{"compound": "SrAuP", "space_group": "P-6m2", "method": "PET-OMat-S (machine-learned potential)", "ΔH_f [eV/atom]": -0.90}
{"compound": "AgLa₂Pd₄Si₃", "space_group": "No. 115", "system": "substitutional aluminum impurity at the silicon site (Al_Si) (4-fold site), site fraction 1/12", "method": "r²SCAN", "near-Fermi-level density of states (DOS, window half-width ≈ 0.4 eV) [states/eV per atom]": 0.549}
{"compound": "Ta3TiV2C6", "space_group": "P3m1", "system": "Ge substituting for C (site 2 of 6), 1 in 24", "method": "MS1", "remark": "doubtful: the cells may differ in a second way, such as a distortion that only some of them made, so their differences needn't come from the stated change", "near-Fermi-level density of states (DOS, window half-width ≈ 0.4 eV) [states/eV per atom]": 0.364}
{"compound": "KLi₄Rb₃Te₄", "space_group": "No. 107", "method": "GGA-PBEsol", "electron effective mass m* [m0]": 0.23}